crystal & symmetry & system & method & remark & result \\
\hline
TaSi$_2$ (tantalum disilicide) & P6$_2$22 & Ta-site Pd at a (0001) planar stacking fault (SF), fault vector 1/6[2-1-10] & PBEsol on r²SCAN geometries & not checked against measurements & E$_{seg}$ at the site nearest the fault plane, negative for binding 0.291 eV; ΔE$_{seg}$ (most favorable site near the fault, negative = segregation favored) -0.360 eV \\
amorphous In-Ga-Zn oxide (In:Ga:Zn = 5:1:3) & - & Ga atom (bonded to 4 O at 1.82 to 1.88 Å) (the higher in coupling of 2 such), defect-free, quenched sample 1 & HSE06 on r²SCAN geometries & such values missed their lab check; a learned potential made the glass & gallium-71 quadrupolar coupling C_Q 14.0 MHz \\
4H-silicon carbide & P6$_3$mc & $\mathrm{V_{C}}$–$\mathrm{F_{C}}$ complex, 4H polytype, charge +2, spin 1/2, on the quasi-cubic site of C and the quasi-cubic site of C, about C1 symmetry, nucleus: C with 4 Si at 1.87 to 2.04 Å, 3.4 Å from the atom with the most spin, mean of 2 alike & PBEsol on HSE06 geometries & - & ¹³C Fermi contact term a 33.2 MHz; anisotropic ¹³C HFC A$_{aniso}$ (A∥ = A$_{iso}$ + 2A_aniso) 4.00 MHz; integrated spin magnetization in the atom's Voronoi volume 0.044 electrons \\
amorphous InGaZnO$_4$ generated with a cooling rate of 3 K/ps & - & O atom (neighbours Ga at 1.93 Å (which has 5 O), Zn at 2.00 Å (4 O), Ga at 2.00 Å (5 O), In at 2.32 Å (6 O); 2.28 Å from the defect) at an O vacancy holding one H (charge -1; as H on metal; the missing O was bonded to 1 In, 1 Ga and 2 Zn; nearest metals Zn at 1.6 Å, Zn at 1.9 Å, Ga at 2.2 Å, In at 2.6 Å and Ga at 3.0 Å) & LAK on r²SCAN geometries & such values missed their lab check; a learned potential made the glass; metals trap two of the electrons, and in HSE06 such forms are almost never as stable as charge +1 & ¹⁷O quadrupole coupling C_Q (eQV_zz/h) 2.00 MHz; η (EFG) 0.39 \\
ferrite (iron) & - & $\mathrm{Li_{Fe}}$ defect & RPBE & - & solute local moment 0.0 Bohr magnetons; change in total magnetic moment due to the defect -1.5 Bohr magnetons \\
gas-phase dissociation HNEt2 → CH3CHNHCH2CH3 + H & - & parent molecule: diethylamine & r²SCAN-D4//ωB97X-D3(BJ) & not checked against measurements & ΔE$_{diss}$(0 K) 3.63 eV \\
symmetric [1-100] tilt GB on the (22-41) plane in hcp Os & - & - & r²SCAN & not checked against measurements & separation energy 6.37 J/m2 \\
gas-phase addition pathway from OsO$_4$ + CH$_4$ to OsO$_2$(CH$_3$O)(OH) & - & - & CCSD(T)//ωB97X-D3(BJ) & not checked against measurements; its basis overbinds saddles with such heavy atoms, so the barrier is probably too low & activation enthalpy ΔH‡ at 298 K for the singlet pathway from isolated reactants 175.1 kJ mol⁻¹ \\
reaction Me-amd* → CH3NC(CH3)NCH2* + H* on Al-terminated RuAl(100) & - & Me-amd: N,N'-dimethylacetamidinate & RPBE//rev-vdW-DF2 & - & E$_a$ from the adsorbed reactant 1.75 eV \\
GaN (gallium(III) nitride) & - & $\mathrm{H_{i}}$–$\mathrm{F_{i}}$ complex, charge +1, spin 1/2, about C1 symmetry, nucleus: Ga with 4 N at 1.93 to 1.96 Å, 4.32 Å from the atom with the most spin & HSE & a lower, rearranged state exists & nuclear quadrupole coupling constant (NQCC) of gallium-69 -6.82 MHz; quadrupole asymmetry parameter 0.07; integrated spin magnetization in the atom's Voronoi volume 0.007 electrons; s-orbital spin population in the atom's PAW sphere 0.001 electrons; p-orbital spin population in the atom's PAW sphere 0.006 electrons; d contribution to the site's PAW-sphere spin magnetisation 0.002 electrons \\
amorphous In-Ga oxide (In:Ga = 1:5) & - & H atom (neighbours Ga at 1.58 Å (which has 4 O), Ga at 1.99 Å (4 O); nearest O at 2.18 and 2.37 Å; H at 2.09 Å) at an O vacancy holding two H (charge 0; as two H on metals; the missing O was bonded to 3 Ga; nearest metals Ga at 2.0 Å, Ga at 2.0 Å, Ga at 2.5 Å, Ga at 3.2 Å and Ga at 3.6 Å) & HSE06 on r²SCAN geometries & such values missed their lab check, which had only other elements; a learned potential made the glass & electric quadrupole coupling constant C_Q of the ²H nucleus 0.095 MHz; η (EFG) 0.02 \\
gaseous ReF2 & - & - & r²SCAN-D4//PBE0-D3(BJ) & - & energy of the quartet relative to the sextet 46.6 kJ/mol; energy of the broken-symmetry doublet relative to the sextet 57.3 kJ/mol \\
TiSi$_2$ (titanium disilicide) & Fddd & vacancies created by randomly removing Si atoms, Si-site fraction 9%, overall site fraction 6.2/100, no phonons, direction-averaged & PBEsol + Kubo-Greenwood & not checked against measurements & electrical resistivity in the T → 0 limit 109 uOhm cm; ratio of residual resistivity ρ$_0$ to defect content 18 μΩ cm per % of sites \\
HfZrO$_4$ (HZO) & Pc & $\mathrm{F_{O}}$–$\mathrm{C_{O}}$ complex, polar orthorhombic, plane-by-plane Hf/Zr (001) stacking, charge q = -3, at the O position with 2 bonds to Hf (d = 2.12–2.24 Å) and 2 to Zr (d = 2.15–2.26 Å) and that with 2 bonds to Hf (d = 2.04–2.13 Å) and 1 to Zr (d = 2.17 Å) & r²SCAN & such values missed their lab check, which had only other elements & ΔE$_B$(Zr 3d) w.r.t. perfect bulk (initial-state approx., 1 atom, 2.5 Å from defect center) -1.91 eV; ΔE$_B$(Zr 3d) w.r.t. perfect bulk (initial-state approx., 1 atom, 3.0 Å from defect center) -0.40 eV; ΔE$_B$(Zr 3d) w.r.t. perfect bulk (initial-state approx., 1 atom, 3.7 Å from defect center) -1.19 eV; ΔE$_B$(Zr 3d) w.r.t. perfect bulk (initial-state approx., 1 atom, 4.0 Å from defect center) -0.81 eV \\
Be-doped rock-salt MgO (4 Be replacing Mg in 16 formula units) & - & one quasi-random atomic arrangement, (001) film strained 0% along both in-plane directions, symmetry P1, pseudo-cubic axes ordered a ≤ b & LDA & not checked against measurements & lattice parameter a 4.114 Å; b 4.115 Å; lattice constant c 4.143 Å; V$_{cell}$/Z 17.52 Å³; largest deviation of α, β or γ from 90° 1.4 degrees \\
SiFI3 adsorbed on the (111) facet of CoSi2 with Si as the terminating layer & - & - & rev-vdW-DF2 & - & ΔZPVE on adsorption 0.01 eV; q$_{Bader}$(ads) 0.00 e; Δφ on adsorption at 1.12 nm² per adsorbate 0.08 eV; maximum harmonic vibrational wavenumber of the adsorbate 857 cm^-1 \\